Computed values

At the revTPSS level, InCdPS [R3m, #160] shows a calculated widest DOS gap near the Fermi level EF of 0.817 eV and a calculated highest occupied to lowest unoccupied eigenvalue gap of 0.817 eV.
At the LDA level, Zn replacing Au (Zn_Au) in AlAu2Hf [Fm-3m, #225] (1 out of 16) (remark: doubtful: it includes the strain energy of another functional's geometry) shows an energy of substitution of 0.92 eV.
According to r²SCAN, the ZnCu3Ni4(100) surface [I4/mmm, #139] (t_film = 5.9 Å) has a ⟨dNN⟩ of 2.396 Å, a height difference between the highest and lowest nuclei in the film of 4.122 Å and a minimum interatomic distance of 2.361 Å.
At the r²SCAN level, vanadium replacing Al in Al2MgO4 [Cmcm, #63] (1 out of 12) shows a total magnetization of the cell of 2 Bohr magnetons and a largest local magnetic moment (spin contribution) of 1.574 Bohr magnetons.
According to WC, Gd on a lattice site (Gd_Ag) in face-centered cubic Ag (1 out of 27) has a total magnetization of the cell of 6.981 Bohr magnetons and a largest local magnetic moment (spin contribution) of 6.957 Bohr magnetons.
According to HSE06, Ca4Zn2Cd2AsP3 [Pm] has a mean bond length at the P site for 7-fold coordination of 2.807 Å and a mean bond length at the As site for 7-fold coordination of 2.847 Å.
At the HSE06 level, neutral antisite Pt on the Si sublattice (Pt_Si) in PtSiSb [Pbca, #61] (supercell size: 24 atoms) shows a calculated highest occupied to lowest unoccupied eigenvalue gap of 0.000 eV.
At the HSE06 level, Cu4AgIn3Co2 [Amm2, #38] (remark: doubtful: it includes the strain energy of another functional's geometry) shows a mixing energy relative to CoAg2Cu2 and CoIn2Cu2 in the I4/mmm structure of -43.81 meV per atom.
According to HSE06, Mn replacing Sc (Mn_Sc) (site 2 of 2) in GaSc2Y2N5 [R3m, #160] (1 out of 6) (remark: doubtful) has a calculated widest DOS gap near the Fermi level EF of 1.269 eV.
At the vdW-DF-cx level, Nb replacing Mg (Nb_Mg) in trirutile Bi2MgO6 (1 out of 4) (remark: doubtful) shows a total magnetization of the cell of 0.000 Bohr magnetons and a largest local magnetic moment (spin contribution) of 0.000 Bohr magnetons.
At the HISS level, a 2D sheet of TeAsCl [P6_3mc, #186] (thickness 1 layer) shows a conduction-band effective mass of 0.17 m₀.
According to SG4, the (010) surface of Sc3SiTe2 [C2/m] (12.0 Å film) (remark: doubtful: it includes the strain energy of another functional's geometry) has a specific surface energy of 1.47 J/m2.